- [WO2F4]³⁻(aq), octahedral, S = 1/2: B3LYP-D4/C-PCM with 12 explicit outer waters mean bond length from W to F 2.064 Å, mean bond length from W to oxo 1.812 Å, number of hydrogen bonds donated to the outer waters 0.00, number of hydrogen bonds accepted from the outer waters 12